initially bare HfO2(-111) (monoclinic phase) + 3.1 HBr/nm² adsorbed, 1.31 nm² cell by r2SCAN+rVV10 (remark: a rebuilt layer, which a real surface needn't reach) → highest occupied level of the slab (relative to vacuum) -7.13 eV, lowest unoccupied level of the slab (relative to vacuum) -2.82 eV
(2×1)-reconstructed Si(100) surface with each dimer atom capped by a single H, etch step (*Si)2(*SiH)CH + F2(g) → (*Si)2CHF + *SiHF (F2 breaking the C-Si dimer bond; C in place of the reacting Si atom), 1.18 nm² cell by r2SCAN+rVV10 (remark: its k-points omit Γ, so the gap may be too wide) → highest occupied level of the slab (before the step, relative to vacuum) -5.20 eV, lowest unoccupied level of the slab (before the step, relative to vacuum) -3.56 eV
amorphous SiO2 with a free OH density of 1.4 nm⁻², etch step (*O)3Si(OH) + HF(g) → (*O)3SiF + H2O(g) (HF replacing OH), at the Si that starts bonded to O at 1.62, O at 1.63, O at 1.65 and O at 1.66 Å, whose 1.62 Å bond breaks, 1.45 nm² cell by r2SCAN+rVV10 (remark: one patch of a glass that a learned potential made; one site of one small amorphous model; the surface is metastable, as it has a lower form) → highest occupied level of the slab (after the step, with any gaseous product gone, relative to vacuum) -8.04 eV, lowest unoccupied level of the slab (after the step, with any gaseous product gone, relative to vacuum) -2.27 eV, change in the cell's outward dipole (after the step, with any gaseous product gone, from the surface before the step) -0.06 e Å
germanium (100)-(2×1) surface whose dimers each carry one OH and one H, with OH always on the same side of the row, etch step (*Ge)2(*GeH)Ge(OH) + HCl(g) → (*Ge)2(*GeH)GeCl + H2O(g) (HCl replacing OH), at the Ge that starts bonded to O at 1.80, Ge at 2.44, Ge at 2.45 and Ge at 2.52 Å, whose 1.80 Å bond breaks, 1.28 nm² cell by r2SCAN+rVV10 (remark: its k-points omit Γ, so the gap may be too wide) → highest occupied level of the slab (before the step, relative to vacuum) -5.08 eV, lowest unoccupied level of the slab (before the step, relative to vacuum) -3.68 eV, highest occupied level of the slab (after the step, with any gaseous product gone, relative to vacuum) -5.36 eV, lowest unoccupied level of the slab (after the step, with any gaseous product gone, relative to vacuum) -3.97 eV
amorphous Si3N4 surface with 4.3 NH2 nm⁻² and 4.3 NH nm⁻², inhibitor layer of benzoic acid (bound by PhCOOH + NH2* → C7H5O2* + NH3), 1.16 nm² cell, 0.9 molecules per nm² by r2SCAN+rVV10 (remark: one patch of a glass that a learned potential made; the slab has a lower form) → highest occupied level of the slab (relative to vacuum) -4.47 eV, lowest unoccupied level of the slab (relative to vacuum) -1.96 eV
hydroxylated α-Al2O3(0001) with 15.3 bridging OH/nm², after adsorption of 1.5 HCl/nm², 1.37 nm² cell by r2SCAN+rVV10 → highest occupied level of the slab (relative to vacuum) -7.26 eV, lowest unoccupied level of the slab (relative to vacuum) -2.03 eV